Calculated properties

## TiTaC2 (R-3m), V substituting for Ti, 1 in 7
DFT (PBEsol) results
substitution energy E_sub: 1.23 eV